First-principles data

Task: estimate the r²SCAN+rVV10 result for LaYBi in I4/mmm.
Answer: real dielectric function ε_1(633 nm) 3.2 and ε_2 at 633 nm 13

Q: What does r²SCAN give for Y₃Fe₈Ni in R-3m?
A: The yttrium 4d occupation number per atom is 2.4, the occupied Y 4d band centre relative to E_F is -2.15 eV, the iron 3d occupation number per atom is 6.7, the occupied Fe 3d band centre relative to E_F is -2.47 eV, the nickel 3d occupation number per atom is 8.8 and the occupied Ni 3d band centre relative to E_F is -2.35 eV.

Q: What does r²SCAN shifted to the HSE06 gap give for CaBiGaO4 in Cmcm?
A: The refractive index n (λ → ∞) is 2.11, the high-frequency relative permittivity is 4.44, the n(589 nm) is 2.20, the long-wavelength birefringence is 0.123, the optical birefringence at 589 nm is 0.139 and the constringence is 15.

Task: estimate the r²SCAN result for Sr4Ca5La in P4/mmm.
Answer: volume 47.9 Å³/atom